Computed values

r²SCAN-D4//ωB97X-D3(BJ) run on the gas-phase ion-pair formation e⁻ + RuMe4 → RuMe3⁺ + CH3⁻ + e⁻ (remark: not checked against measurements) finished: minimum energy thermochemically required for the reaction at 0 K = 9.93 eV
PBE0-D3(BJ)//ωB97X-D3(BJ) run on reaction WO₂I₂(g) + e⁻ → WOI₂⁺(g) + O(g) + 2e⁻ (remark: not checked against measurements) finished: minimum energy thermochemically required for the reaction at 0 K = 15.03 eV